Relaxed structures from a DFT study of Cu substituting for Al at the coincidence interface of Al-terminated θ-CuAl2(001) with Ta-terminated WC-type TaN(0001)

They can include metastable forms and reference structures, such as a clean host or a free molecule. Learned potentials proposed many of the starting structures, and made any amorphous part.

A slab (Al61Cu32N45Ta60), relaxed in r2SCAN with the first 48 atoms held:
198
Lattice="6.0007 6.0007 0 -12.0015 6.0007 0 0 0 35.52" pbc="T T F"
N 1.68 2.054 13.746
N -9.531 5.256 13.701
N -1.928 5.659 13.749
N 5.671 6.046 13.747
N -4.745 6.469 13.737
N -7.523 7.259 13.728
N -5.535 9.249 13.729
N -1.137 2.862 13.8
N -3.934 3.651 13.75
N 3.668 4.057 13.757
N -6.737 4.447 13.77
N 0.883 4.844 13.791
N 2.879 6.842 13.792
N 0.071 7.654 13.776
N -2.721 8.462 13.771
Ta -2.366 4.076 15.233
Ta -5.137 4.861 15.187
Ta -7.973 5.676 15.172
Ta -0.339 6.023 15.22
Ta -10.721 6.429 15.155
Ta -3.154 6.846 15.186
Ta 1.687 8.048 15.224
Ta -8.712 8.436 15.191
Ta -3.969 9.682 15.174
Ta -6.727 10.421 15.196
Ta -1.525 1.22 15.271
Ta 0.488 3.234 15.269
Ta 2.478 5.23 15.32
Ta -5.948 7.657 15.251
Ta -1.124 8.832 15.311
Cu -6.841 4.748 17.242
Cu -3.059 8.53 17.239
Cu -9.945 7.494 17.337
Cu -5.804 11.642 17.342
Cu -2.603 2.602 17.419
Cu -0.912 4.29 17.423
Al -4.739 3.614 17.632
Al -9.335 5.018 17.601
Al -1.927 6.425 17.613
Al -4.758 6.456 17.589
Al 0.818 6.852 17.598
Al -8.035 9.699 17.561
Al -7.471 7.071 17.698
Al -5.394 9.16 17.7
Al -0.283 1.967 17.804
Al 1.44 4.119 17.8
Al 3.557 6.237 17.795
Al -1.16 8.836 18.72
Ta -1.534 1.257 6.513
Ta 0.467 3.257 6.513
Ta -2.331 4.054 6.514
Ta -5.13 4.853 6.507
Ta 2.467 5.257 6.514
Ta -7.932 5.655 6.5
Ta -0.331 6.055 6.515
Ta -10.735 6.458 6.503
Ta -3.13 6.854 6.507
Ta -5.932 7.655 6.5
Ta 1.669 8.055 6.515
Ta -8.734 8.458 6.504
Ta -1.129 8.854 6.508
Ta -3.931 9.655 6.5
Ta -6.734 10.458 6.504
N 1.665 2.059 7.98
N -1.133 2.856 7.989
N -3.932 3.654 7.987
N 3.665 4.059 7.981
N -6.732 4.454 7.979
N 0.868 4.856 7.99
N -9.534 5.257 7.973
N -1.931 5.655 7.987
N 5.665 6.059 7.98
N -4.732 6.455 7.978
N 2.868 6.856 7.99
N -7.534 7.258 7.973
N 0.069 7.655 7.988
N -2.731 8.455 7.979
N -5.534 9.258 7.973
Ta -1.528 1.251 9.416
Ta 0.472 3.252 9.415
Ta -2.326 4.05 9.414
Ta -5.126 4.849 9.405
Ta 2.473 5.251 9.417
Ta -7.927 5.65 9.396
Ta -0.326 6.05 9.416
Ta -10.729 6.452 9.398
Ta -3.126 6.85 9.405
Ta -5.927 7.651 9.397
Ta 1.674 8.05 9.416
Ta -8.729 8.452 9.401
Ta -1.125 8.849 9.409
Ta -3.926 9.65 9.396
Ta -6.729 10.452 9.401
N -9.531 5.253 10.846
N 1.668 2.058 10.859
N -1.13 2.853 10.879
N -3.93 3.651 10.87
N 3.667 4.057 10.863
N -6.73 4.449 10.861
N 0.871 4.853 10.88
N -1.928 5.653 10.87
N 5.666 6.056 10.86
N -4.731 6.454 10.858
N 2.871 6.853 10.88
N -7.53 7.255 10.851
N 0.07 7.653 10.875
N -2.726 8.454 10.862
N -5.531 9.254 10.851
Ta -1.529 1.252 12.337
Ta 0.471 3.251 12.336
Ta -2.327 4.05 12.325
Ta -5.129 4.849 12.31
Ta 2.473 5.251 12.34
Ta -7.926 5.649 12.295
Ta -0.324 6.051 12.329
Ta -10.73 6.453 12.293
Ta -3.126 6.852 12.31
Ta -5.928 7.652 12.303
Ta 1.673 8.048 12.329
Ta -8.728 8.453 12.305
Ta -1.126 8.85 12.333
Ta -3.925 9.65 12.295
Ta -6.73 10.452 12.305
Cu -9.139 8.395 19.311
Cu -6.732 10.842 19.302
Cu -3.776 1.978 19.351
Cu -0.329 5.447 19.374
Cu -6.323 5.243 19.456
Cu -3.551 7.981 19.451
Al -2.28 3.942 19.869
Al -10.619 6.296 19.869
Al -1.504 1.153 20.375
Al 0.53 3.178 20.389
Al -5.467 9.145 20.624
Al -2.684 10.316 20.61
Al -5.528 3.123 20.74
Al 3.374 4.302 20.673
Al -4.251 5.944 20.682
Al 1.533 6.127 20.738
Al -7.397 7.189 20.654
Al -1.471 7.202 20.77
Cu -9.523 8.084 21.623
Cu -6.424 11.224 21.624
Cu -3.454 2.193 21.73
Cu -0.541 5.131 21.76
Cu -6.51 5.157 21.833
Cu -3.518 8.156 21.843
Al 0.417 1.268 22.759
Al -7.462 9.151 22.814
Al -4.375 4.235 22.876
Al 1.528 4.168 22.895
Al -8.592 6.061 22.933
Al 3.473 6.152 22.89
Al -1.472 3.161 22.961
Al -2.534 6.133 23.021
Al -5.571 7.221 22.986
Al 0.448 7.179 23.01
Al -1.507 9.093 22.982
Al -4.511 10.141 23.062
Cu -9.484 8.159 24.045
Cu -6.531 11.241 24.04
Cu -3.547 2.227 24.142
Cu -6.381 5.067 24.215
Cu -0.47 5.174 24.253
Cu -3.581 8.14 24.346
Cu -6.026 8.949 24.877
Al -10.527 6.224 25.081
Al -1.443 1.206 25.241
Al 0.561 3.053 25.217
Al -2.592 10.273 25.238
Al 3.615 4.062 25.299
Al 1.714 5.973 25.285
Al -7.636 6.992 25.3
Al -0.205 8.391 25.471
Cu -1.97 3.696 25.555
Al -4.306 4.336 25.592
Al -2.314 6.459 25.666
Al -5.064 6.926 26.078
Cu -3.598 2.034 26.538
Cu -6.492 4.954 26.588
Cu -6.251 11.106 26.559
Cu -4.384 9.222 26.737
Cu -9.356 7.903 26.762
Al -0.402 4.992 26.887
Al -6.913 8.893 27.352
Al 0.314 1.465 27.481
Al 1.954 4.047 27.525
Al -9.975 5.465 27.596
Al 3.752 6.038 27.556
Cu -1.144 7.245 27.75
Al -2.064 9.57 27.82
Al -5.291 3.174 28.047
Al -2.87 5.031 27.967
Al -1.778 2.756 28.065
Al 1.227 6.583 28.117
Al -7.684 6.529 28.176
Al -3.599 7.515 28.336
Al -5.377 5.641 28.893

A slab (Al61Cu32N45Ta60), relaxed in r2SCAN with the first 48 atoms held:
198
Lattice="6.0007 6.0007 0 -12.0015 6.0007 0 0 0 35.52" pbc="T T F"
N 1.68 2.054 13.746
N -9.531 5.256 13.701
N -1.928 5.659 13.749
N 5.671 6.046 13.747
N -4.745 6.469 13.737
N -7.523 7.259 13.728
N -5.535 9.249 13.729
N -1.137 2.862 13.8
N -3.934 3.651 13.75
N 3.668 4.057 13.757
N -6.737 4.447 13.77
N 0.883 4.844 13.791
N 2.879 6.842 13.792
N 0.071 7.654 13.776
N -2.721 8.462 13.771
Ta -2.366 4.076 15.233
Ta -5.137 4.861 15.187
Ta -7.973 5.676 15.172
Ta -0.339 6.023 15.22
Ta -10.721 6.429 15.155
Ta -3.154 6.846 15.186
Ta 1.687 8.048 15.224
Ta -8.712 8.436 15.191
Ta -3.969 9.682 15.174
Ta -6.727 10.421 15.196
Ta -1.525 1.22 15.271
Ta 0.488 3.234 15.269
Ta 2.478 5.23 15.32
Ta -5.948 7.657 15.251
Ta -1.124 8.832 15.311
Cu -6.841 4.748 17.242
Cu -3.059 8.53 17.239
Cu -9.945 7.494 17.337
Cu -5.804 11.642 17.342
Cu -2.603 2.602 17.419
Cu -0.912 4.29 17.423
Al -4.739 3.614 17.632
Al -9.335 5.018 17.601
Al -1.927 6.425 17.613
Al -4.758 6.456 17.589
Al 0.818 6.852 17.598
Al -8.035 9.699 17.561
Al -7.471 7.071 17.698
Al -5.394 9.16 17.7
Al -0.283 1.967 17.804
Al 1.44 4.119 17.8
Al 3.557 6.237 17.795
Al -1.16 8.836 18.72
Ta -1.534 1.257 6.513
Ta 0.467 3.257 6.513
Ta -2.331 4.054 6.514
Ta -5.13 4.853 6.507
Ta 2.467 5.257 6.514
Ta -7.932 5.655 6.5
Ta -0.33 6.055 6.515
Ta -10.735 6.457 6.503
Ta -3.13 6.854 6.507
Ta -5.932 7.655 6.5
Ta 1.67 8.055 6.515
Ta -8.734 8.458 6.504
Ta -1.129 8.854 6.508
Ta -3.931 9.655 6.5
Ta -6.734 10.458 6.504
N 1.665 2.059 7.98
N -1.133 2.856 7.989
N -3.932 3.654 7.987
N 3.666 4.058 7.981
N -6.732 4.454 7.979
N 0.868 4.856 7.99
N -9.534 5.257 7.973
N -1.931 5.655 7.987
N 5.665 6.058 7.98
N -4.732 6.455 7.978
N 2.868 6.856 7.99
N -7.534 7.257 7.973
N 0.069 7.655 7.988
N -2.731 8.455 7.979
N -5.534 9.258 7.973
Ta -1.528 1.251 9.416
Ta 0.472 3.252 9.415
Ta -2.326 4.049 9.414
Ta -5.126 4.849 9.405
Ta 2.473 5.251 9.417
Ta -7.927 5.65 9.396
Ta -0.326 6.05 9.416
Ta -10.729 6.452 9.398
Ta -3.125 6.85 9.405
Ta -5.927 7.65 9.397
Ta 1.674 8.05 9.416
Ta -8.729 8.452 9.401
Ta -1.125 8.849 9.409
Ta -3.926 9.65 9.396
Ta -6.729 10.452 9.401
N -9.531 5.253 10.846
N 1.668 2.058 10.859
N -1.13 2.853 10.879
N -3.93 3.651 10.87
N 3.667 4.057 10.863
N -6.73 4.449 10.861
N 0.871 4.853 10.88
N -1.928 5.653 10.87
N 5.666 6.056 10.86
N -4.731 6.454 10.858
N 2.871 6.853 10.88
N -7.53 7.255 10.851
N 0.071 7.653 10.875
N -2.726 8.454 10.861
N -5.531 9.254 10.851
Ta -1.529 1.252 12.337
Ta 0.471 3.251 12.336
Ta -2.327 4.05 12.325
Ta -5.129 4.849 12.31
Ta 2.473 5.251 12.34
Ta -7.926 5.649 12.295
Ta -0.324 6.051 12.329
Ta -10.73 6.453 12.293
Ta -3.126 6.852 12.31
Ta -5.928 7.651 12.303
Ta 1.673 8.048 12.329
Ta -8.728 8.453 12.305
Ta -1.126 8.85 12.333
Ta -3.925 9.65 12.295
Ta -6.73 10.452 12.305
Cu -3.778 1.972 19.347
Cu -9.152 8.401 19.312
Cu -6.735 10.845 19.298
Cu -6.31 5.265 19.447
Cu -0.329 5.452 19.377
Cu -3.544 8.004 19.463
Al -2.28 3.939 19.852
Al -10.623 6.299 19.874
Al -1.507 1.157 20.369
Al 0.525 3.185 20.399
Al -7.391 7.21 20.642
Al -5.46 9.164 20.627
Al -2.675 10.331 20.619
Al -5.52 3.143 20.727
Al 3.371 4.311 20.668
Al -4.23 5.957 20.683
Al 1.525 6.137 20.752
Al -1.464 7.216 20.782
Cu -9.521 8.086 21.625
Cu -6.426 11.241 21.62
Cu -3.449 2.213 21.72
Cu -0.549 5.141 21.769
Cu -6.503 5.181 21.819
Cu -3.507 8.171 21.86
Al 0.424 1.271 22.777
Al -7.466 9.159 22.798
Al 1.528 4.185 22.889
Al -4.379 4.253 22.867
Al -8.595 6.068 22.93
Al 3.465 6.162 22.879
Al -1.459 3.172 22.971
Al -5.554 7.24 22.986
Al 0.444 7.181 23.036
Al -1.476 9.116 22.977
Al -2.532 6.149 23.058
Al -4.512 10.168 23.057
Cu -9.495 8.155 24.046
Cu -6.541 11.255 24.038
Cu -3.529 2.25 24.111
Cu -6.347 5.111 24.201
Cu -0.491 5.187 24.283
Cu -3.55 8.188 24.354
Cu -6.05 8.966 24.845
Al -10.529 6.199 25.124
Al -1.476 1.194 25.243
Al 0.569 3.097 25.177
Al 3.565 4.116 25.249
Al -8.499 4.307 25.211
Al 1.637 6.002 25.338
Al -7.614 7.034 25.292
Al -0.124 8.537 25.474
Cu -1.907 3.652 25.619
Al -4.214 4.469 25.568
Al -2.197 6.521 25.696
Al -4.996 7.05 26.088
Cu -3.667 2.096 26.451
Cu -6.47 5.013 26.605
Cu -4.415 9.499 26.608
Cu -6.357 11.196 26.555
Cu -9.436 7.956 26.7
Al -0.435 4.905 27.118
Al -6.915 8.924 27.316
Al 0.156 1.816 27.515
Al 2.046 4.15 27.515
Al 3.816 6.206 27.705
Al -10.25 5.675 27.768
Al -2.254 9.824 27.858
Cu -3.514 7.657 28.031
Al -5.106 3.451 28.067
Al -7.833 6.57 28.101
Al 1.324 6.694 28.14
Al -1.122 7.423 28.067
Al -2.156 2.881 28.231
Al -2.923 5.323 28.191
Al -5.396 6.168 28.706

A slab (Al61Cu32N45Ta60), relaxed in r2SCAN with the first 48 atoms held:
198
Lattice="6.0007 6.0007 0 -12.0015 6.0007 0 0 0 35.52" pbc="T T F"
N 1.68 2.054 13.746
N -9.531 5.256 13.701
N -1.928 5.659 13.749
N 5.671 6.046 13.747
N -4.745 6.469 13.737
N -7.523 7.259 13.728
N -5.535 9.249 13.729
N -1.137 2.862 13.8
N -3.934 3.651 13.75
N 3.668 4.057 13.757
N -6.737 4.447 13.77
N 0.883 4.844 13.791
N 2.879 6.842 13.792
N 0.071 7.654 13.776
N -2.721 8.462 13.771
Ta -2.366 4.076 15.233
Ta -5.137 4.861 15.187
Ta -7.973 5.676 15.172
Ta -0.339 6.023 15.22
Ta -10.721 6.429 15.155
Ta -3.154 6.846 15.186
Ta 1.687 8.048 15.224
Ta -8.712 8.436 15.191
Ta -3.969 9.682 15.174
Ta -6.727 10.421 15.196
Ta -1.525 1.22 15.271
Ta 0.488 3.234 15.269
Ta 2.478 5.23 15.32
Ta -5.948 7.657 15.251
Ta -1.124 8.832 15.311
Cu -6.841 4.748 17.242
Cu -3.059 8.53 17.239
Cu -9.945 7.494 17.337
Cu -5.804 11.642 17.342
Cu -2.603 2.602 17.419
Cu -0.912 4.29 17.423
Al -4.739 3.614 17.632
Al -9.335 5.018 17.601
Al -1.927 6.425 17.613
Al -4.758 6.456 17.589
Al 0.818 6.852 17.598
Al -8.035 9.699 17.561
Al -7.471 7.071 17.698
Al -5.394 9.16 17.7
Al -0.283 1.967 17.804
Al 1.44 4.119 17.8
Al 3.557 6.237 17.795
Al -1.16 8.836 18.72
Ta -1.534 1.257 6.513
Ta 0.467 3.257 6.513
Ta -2.331 4.054 6.514
Ta -5.13 4.853 6.507
Ta 2.467 5.257 6.514
Ta -7.932 5.655 6.5
Ta -0.331 6.055 6.515
Ta -10.735 6.458 6.503
Ta -3.13 6.854 6.507
Ta -5.932 7.655 6.5
Ta 1.669 8.055 6.515
Ta -8.734 8.458 6.504
Ta -1.129 8.854 6.508
Ta -3.931 9.655 6.5
Ta -6.734 10.458 6.504
N 1.665 2.059 7.98
N -1.133 2.856 7.989
N -3.932 3.654 7.987
N 3.665 4.059 7.981
N -6.732 4.454 7.979
N 0.868 4.856 7.99
N -9.534 5.257 7.973
N -1.931 5.655 7.987
N 5.665 6.059 7.98
N -4.732 6.455 7.978
N 2.868 6.856 7.99
N -7.534 7.258 7.973
N 0.069 7.655 7.988
N -2.731 8.455 7.979
N -5.534 9.258 7.973
Ta -1.528 1.251 9.416
Ta 0.472 3.252 9.415
Ta -2.326 4.05 9.414
Ta -5.126 4.849 9.405
Ta 2.473 5.251 9.417
Ta -7.927 5.65 9.396
Ta -0.326 6.05 9.416
Ta -10.729 6.452 9.399
Ta -3.126 6.85 9.405
Ta -5.927 7.65 9.397
Ta 1.674 8.05 9.416
Ta -8.729 8.452 9.401
Ta -1.125 8.849 9.409
Ta -3.926 9.65 9.396
Ta -6.729 10.452 9.401
N -9.531 5.253 10.846
N 1.668 2.058 10.859
N -1.13 2.853 10.879
N -3.93 3.651 10.87
N 3.667 4.057 10.863
N -6.73 4.449 10.861
N 0.871 4.853 10.88
N -1.928 5.653 10.87
N 5.666 6.056 10.86
N -4.731 6.454 10.858
N 2.871 6.853 10.88
N -7.53 7.255 10.851
N 0.07 7.653 10.875
N -2.726 8.454 10.861
N -5.532 9.254 10.851
Ta -1.529 1.252 12.337
Ta 0.471 3.251 12.337
Ta -2.327 4.05 12.325
Ta -5.129 4.849 12.311
Ta 2.473 5.251 12.34
Ta -7.926 5.649 12.295
Ta -0.324 6.051 12.329
Ta -10.73 6.453 12.293
Ta -3.126 6.852 12.31
Ta -5.928 7.652 12.303
Ta 1.673 8.048 12.329
Ta -8.728 8.454 12.305
Ta -1.126 8.85 12.333
Ta -3.925 9.65 12.295
Ta -6.73 10.452 12.306
Cu -9.146 8.395 19.317
Cu -6.733 10.839 19.3
Cu -3.767 1.975 19.35
Cu -6.312 5.248 19.448
Cu -0.32 5.439 19.381
Cu -3.548 7.982 19.45
Al -2.284 3.95 19.864
Al -10.623 6.3 19.872
Al -1.499 1.16 20.375
Al 0.534 3.183 20.402
Al -5.463 9.143 20.623
Al -2.682 10.324 20.608
Al -5.516 3.121 20.726
Al 3.379 4.302 20.679
Al -4.233 5.933 20.669
Al 1.544 6.134 20.744
Al -7.396 7.19 20.653
Al -1.464 7.196 20.763
Cu -9.517 8.089 21.64
Cu -6.417 11.228 21.615
Cu -3.442 2.201 21.738
Cu -6.497 5.159 21.813
Cu -0.516 5.151 21.779
Cu -3.507 8.144 21.838
Al 0.418 1.278 22.76
Al -7.452 9.158 22.814
Al -4.375 4.23 22.863
Al 1.545 4.174 22.922
Al -8.58 6.058 22.928
Al 3.487 6.172 22.896
Al -1.452 3.177 22.962
Al -2.52 6.12 23.036
Al -5.565 7.221 22.968
Al 0.476 7.214 23.01
Al -1.505 9.1 22.951
Al -4.493 10.139 23.049
Cu -6.52 11.242 24.021
Cu -9.468 8.174 24.058
Cu -3.524 2.246 24.179
Cu -6.395 5.071 24.189
Cu -0.409 5.207 24.254
Cu -3.566 8.126 24.328
Cu -5.999 8.941 24.867
Al -10.511 6.216 25.056
Al -1.396 1.233 25.236
Al -2.58 10.236 25.244
Al 0.598 3.061 25.319
Al 3.639 4.092 25.318
Al 1.768 6.055 25.325
Al -7.63 6.971 25.302
Al -0.217 8.425 25.429
Cu -1.949 3.773 25.51
Al -4.312 4.367 25.536
Al -2.317 6.509 25.701
Al -5.052 6.934 26.083
Cu -6.188 11.038 26.503
Cu -3.488 2.136 26.645
Cu -6.502 4.985 26.567
Cu -9.315 8.009 26.693
Cu -4.349 9.195 26.749
Al -0.332 5.112 26.824
Cu -9.702 5.517 27.223
Al -6.857 8.871 27.362
Al 0.526 1.183 27.549
Al 1.967 4.082 27.569
Al 3.867 6.036 27.552
Al -1.385 2.805 27.86
Al -2.94 4.919 27.913
Al -5.318 3.248 28.008
Al -2.158 9.796 28.02
Al -1.179 7.253 28.14
Al -7.805 6.591 28.209
Al 1.352 6.622 28.15
Al -3.733 7.545 28.448
Al -5.479 5.673 28.896

A slab (Al61Cu32N45Ta60), relaxed in r2SCAN with the first 48 atoms held:
198
Lattice="6.0007 6.0007 0 -12.0015 6.0007 0 0 0 35.52" pbc="T T F"
N 1.68 2.054 13.746
N -9.531 5.256 13.701
N -1.928 5.659 13.749
N 5.671 6.046 13.747
N -4.745 6.469 13.737
N -7.523 7.259 13.728
N -5.535 9.249 13.729
N -1.137 2.862 13.8
N -3.934 3.651 13.75
N 3.668 4.057 13.757
N -6.737 4.447 13.77
N 0.883 4.844 13.791
N 2.879 6.842 13.792
N 0.071 7.654 13.776
N -2.721 8.462 13.771
Ta -2.366 4.076 15.233
Ta -5.137 4.861 15.187
Ta -7.973 5.676 15.172
Ta -0.339 6.023 15.22
Ta -10.721 6.429 15.155
Ta -3.154 6.846 15.186
Ta 1.687 8.048 15.224
Ta -8.712 8.436 15.191
Ta -3.969 9.682 15.174
Ta -6.727 10.421 15.196
Ta -1.525 1.22 15.271
Ta 0.488 3.234 15.269
Ta 2.478 5.23 15.32
Ta -5.948 7.657 15.251
Ta -1.124 8.832 15.311
Cu -6.841 4.748 17.242
Cu -3.059 8.53 17.239
Cu -9.945 7.494 17.337
Cu -5.804 11.642 17.342
Cu -2.603 2.602 17.419
Cu -0.912 4.29 17.423
Al -4.739 3.614 17.632
Al -9.335 5.018 17.601
Al -1.927 6.425 17.613
Al -4.758 6.456 17.589
Al 0.818 6.852 17.598
Al -8.035 9.699 17.561
Al -7.471 7.071 17.698
Al -5.394 9.16 17.7
Al -0.283 1.967 17.804
Al 1.44 4.119 17.8
Al 3.557 6.237 17.795
Al -1.16 8.836 18.72
Ta -1.534 1.257 6.513
Ta 0.467 3.257 6.513
Ta -2.331 4.054 6.514
Ta -5.13 4.853 6.507
Ta 2.467 5.257 6.514
Ta -7.932 5.655 6.5
Ta -0.331 6.055 6.515
Ta -10.735 6.458 6.503
Ta -3.13 6.854 6.507
Ta -5.932 7.655 6.5
Ta 1.669 8.055 6.515
Ta -8.734 8.458 6.504
Ta -1.129 8.854 6.508
Ta -3.931 9.655 6.5
Ta -6.734 10.458 6.504
N 1.665 2.059 7.98
N -1.133 2.856 7.989
N -3.932 3.654 7.987
N 3.665 4.059 7.981
N -6.732 4.454 7.979
N 0.868 4.856 7.99
N -9.534 5.257 7.973
N -1.931 5.655 7.987
N 5.665 6.059 7.98
N -4.732 6.455 7.978
N 2.868 6.856 7.99
N -7.534 7.257 7.973
N 0.069 7.655 7.988
N -2.731 8.455 7.979
N -5.534 9.258 7.973
Ta -1.528 1.251 9.416
Ta 0.472 3.252 9.415
Ta -2.326 4.05 9.414
Ta -5.126 4.849 9.405
Ta 2.473 5.251 9.417
Ta -7.927 5.65 9.396
Ta -0.326 6.05 9.416
Ta -10.729 6.452 9.399
Ta -3.126 6.85 9.405
Ta -5.927 7.651 9.397
Ta 1.674 8.05 9.416
Ta -8.729 8.452 9.401
Ta -1.125 8.849 9.409
Ta -3.926 9.65 9.396
Ta -6.729 10.452 9.401
N -9.531 5.253 10.846
N 1.668 2.058 10.859
N -1.13 2.853 10.879
N -3.93 3.651 10.87
N 3.667 4.057 10.863
N -6.73 4.449 10.861
N 0.871 4.853 10.88
N -1.928 5.653 10.87
N 5.666 6.056 10.86
N -4.731 6.454 10.858
N 2.871 6.853 10.88
N -7.53 7.255 10.851
N 0.07 7.653 10.875
N -2.726 8.454 10.862
N -5.531 9.254 10.851
Ta -1.528 1.252 12.337
Ta 0.471 3.251 12.336
Ta -2.327 4.05 12.325
Ta -5.129 4.849 12.31
Ta 2.473 5.251 12.34
Ta -7.926 5.649 12.295
Ta -0.324 6.051 12.329
Ta -10.731 6.453 12.293
Ta -3.126 6.852 12.31
Ta -5.928 7.652 12.303
Ta 1.673 8.048 12.329
Ta -8.728 8.453 12.305
Ta -1.126 8.85 12.333
Ta -3.925 9.65 12.295
Ta -6.73 10.452 12.306
Cu -3.779 1.973 19.346
Cu -9.137 8.398 19.315
Cu -6.729 10.838 19.305
Cu -0.33 5.456 19.366
Cu -6.332 5.255 19.453
Cu -3.55 8.008 19.466
Al -2.289 3.949 19.864
Al -10.624 6.296 19.884
Al -1.507 1.147 20.373
Al 0.526 3.178 20.39
Al -5.462 9.152 20.648
Al -2.681 10.323 20.631
Al -5.537 3.128 20.727
Al 3.389 4.297 20.691
Al -4.262 5.973 20.684
Al 1.531 6.125 20.741
Al -7.387 7.2 20.666
Al -1.478 7.21 20.773
Cu -9.516 8.084 21.624
Cu -6.424 11.225 21.633
Cu -3.458 2.199 21.712
Cu -0.555 5.13 21.738
Cu -6.514 5.166 21.833
Cu -3.51 8.163 21.874
Al 0.429 1.267 22.755
Al -4.397 4.24 22.842
Al -7.437 9.157 22.845
Al -1.454 3.152 22.934
Al 1.523 4.178 22.879
Al 3.472 6.153 22.894
Al -8.577 6.064 22.963
Al -2.545 6.12 23.03
Al -5.553 7.228 23.02
Al 0.435 7.183 23.014
Al -1.499 9.102 23.004
Al -4.499 10.149 23.09
Cu -9.471 8.173 24.028
Cu -3.508 2.25 24.094
Cu -6.525 11.259 24.053
Cu -6.4 5.079 24.221
Cu -0.479 5.15 24.223
Cu -3.546 8.145 24.391
Cu -5.97 8.974 24.932
Al -10.506 6.257 25.078
Al 0.619 3.123 25.231
Al -1.445 1.222 25.265
Al 3.609 4.09 25.285
Al -8.562 4.28 25.31
Al 1.642 6.005 25.269
Al -7.587 7.05 25.313
Al -4.253 4.432 25.495
Al -0.174 8.488 25.472
Cu -1.928 3.681 25.606
Al -2.145 6.453 25.652
Al -4.946 6.995 26.197
Cu -3.713 2.087 26.429
Cu -6.22 11.192 26.543
Cu -6.427 5.017 26.613
Cu -9.392 7.992 26.709
Cu -4.37 9.34 26.852
Cu 1.962 4.316 27.18
Al -0.421 4.744 27.23
Al -6.928 9.011 27.38
Al 0.212 1.735 27.511
Al 3.793 5.96 27.61
Al -10.062 5.663 27.658
Al -2.99 5.173 27.923
Al -2.096 9.82 27.979
Al -5.162 3.262 28.088
Al -7.712 6.646 28.142
Al 1.353 6.562 28.119
Al -1.155 7.268 28.055
Al -2.131 2.712 28.188
Al -3.729 7.692 28.576
Al -5.464 5.71 28.987
